Computed values

CsRbOsO2F4 (Cm)
functional: GGA-PBEsol
remark: doubtful
relative permittivity ε<sub>r</sub> (electronic contribution, averaged over directions): 2.709
directionally averaged long-wavelength refractive index: 1.646

wurtz-stannite MgCu<sub>2</sub>SiSe<sub>4</sub>
functional: GGA-PBEsol
remark: doubtful
relative permittivity ε<sub>r</sub> (electronic contribution, averaged over directions): 8.399
directionally averaged long-wavelength refractive index: 2.898